Calculated properties

Co3Pt6Ni2Pd [P-1] by DFT (r2SCAN) -> average volume per atom 13.8 Å^3/atom
tetragonal SrZrO2S [P4mm, #99] by WC -> average volume per atom 18.0 Å^3/atom